DFT results

Compound, Case, Functional, Remark, Stiffness tensor element c44 [GPa], Stiffness tensor element c55 [GPa], Stiffness tensor element c66 [GPa]
Pca2₁ Hf0.5Zr0.5O2 with 6.25% Ce on the cation sites, "coherently strained (001) film, -2% biaxial, disorder represented by one Hf15Zr15Ce2O64 quasirandom cell, single ferroelectric domain, 1-axis long, 3-axis parallel to the fluorite-referenced polarization", r2SCAN+rVV10, not checked against measurements, 93, 100, 145
"Sc,V-codoped polar orthorhombic ZrO2 (Pca2₁) with 9.38% Sc and 9.38% V on the cation sites", "zero external stress, one Zr26Sc3V3O64 SQS supercell, one domain, index 1 for the long axis and 3 for the polar axis, pointing along P relative to fluorite", DFT-r2SCAN, not checked against measurements, 69, 36, 42
polar orthorhombic (Pca21) ZrO2 with La on 6.25% of the cation sites and H on 3.12% of the anion sites, "stress-free, one quasi-random Zr30La2O62H2 cell, single domain, axis 1 the long one and 3 along the polarization as counted from fluorite", DFT-PBEsol, not checked against measurements, 79, 76, 107
Pca2₁ ZrO2 with 6.25% Ti on the cation sites, "coherently strained (001) film, 0% biaxial, disorder represented by one Zr30Ti2O64 quasirandom cell, single ferroelectric domain, 1-axis long, 3-axis parallel to the fluorite-referenced polarization", DFT-r2SCAN, not checked against measurements, 80, 68, 111
Gd-doped polar orthorhombic HfO2 (Pca2₁) with Gd on 12.5% of cation sites and charge-compensating vacancies on 3.12% of O sites, "coherently strained (111) film, -2% biaxial, disorder represented by one Hf28Gd4O62 quasirandom cell, single ferroelectric domain, 1-axis long, 3-axis parallel to the fluorite-referenced polarization", r2SCAN+rVV10, not checked against measurements, 84, 79, 110
Pca2₁ ZrO2 with 12.5% Ce on the cation sites, "zero external stress, one Zr28Ce4O64 SQS supercell, one domain, index 1 for the long axis and 3 for the polar axis, pointing along P relative to fluorite", DFT (LDA), not checked against measurements, 80, 81, 114
Sr-doped polar orthorhombic Hf0.5Zr0.5O2 (Pca2₁) with Sr on 3.12% of cation sites and charge-compensating vacancies on 1.56% of O sites, "coherently strained (111) film, 0% biaxial, disorder represented by one Zr16Hf15SrO63 quasirandom cell, single ferroelectric domain, 1-axis long, 3-axis parallel to the fluorite-referenced polarization", DFT (LDA), not checked against measurements, 87, 88, 122
Mg-doped polar orthorhombic HfO2 (Pca2₁) with Mg on 3.12% of cation sites and charge-compensating vacancies on 1.56% of O sites, "coherently strained (001) film, +3% biaxial, disorder represented by one Hf31MgO63 quasirandom cell, single ferroelectric domain, 1-axis long, 3-axis parallel to the fluorite-referenced polarization", DFT-PBEsol, not checked against measurements, 75, 43, 86